When Ti2MnFe3 (P63/mmc) is calculated with r²SCAN, the shear modulus is 84 GPa and the Young's modulus is 204 GPa. When CdSe (P63mc) is measured, the electronic permittivity is 6.4. We ran r²SCAN on cubic cadmium selenide (F-43m, #216) and found that its electronic permittivity by r2SCAN is 6.53.